[r2SCAN+rVV10] monoclinic Hf0.5Zr0.5O2, space group P21/c, with Y on 3.12% and P on 3.12% of cation sites, stress-free, one quasi-random Hf15Zr15YPO64 cell: effective coordination number of P = 4.0, mean bond length around P = 1.560 Å, effective coordination number of O = 3.2, mean bond length around O = 2.095 Å
[r2SCAN+rVV10] monoclinic Hf0.5Zr0.5O2, space group P21/c, with Y on 6.25% and P on 6.25% of cation sites, stress-free, one quasi-random Hf14Zr14Y2P2O64 cell: effective coordination number of P = 4.0, mean bond length around P = 1.555 Å, effective coordination number of O = 3.0, mean bond length around O = 2.055 Å